MnAs2 (Pa-3), (110) facet / DFT-r2SCAN / surface energy: 0.84 J/m2
Co3BeAl2 (P4/mmm), (110) facet, spin-restricted / DFT-r2SCAN / surface energy: 2.69 J/m2
Cs2BaSiO4 (C2/m), (111) facet / DFT-r2SCAN (remark: perhaps lowered by a distortion) / surface energy: 0.47 J/m2
LiLa2RuO6 (P21/c), (10-2) surface / DFT-r2SCAN / surface energy: 1.06 J/m2
ordered inverse spinel Mg2MnO4, (110) facet / DFT-r2SCAN (remark: may be polar) / surface energy: 1.78 J/m2
corundum-type In2O3 (R-3c), (11-20) surface / DFT-r2SCAN / surface energy: 1.52 J/m2
Ba4Zn5As4O3 (C2221), (130) facet / r2SCAN+rVV10 / surface energy: 0.86 J/m2
Ca2Ge3O8 (R-3c), (11-20) surface / DFT-r2SCAN / surface energy: 0.95 J/m2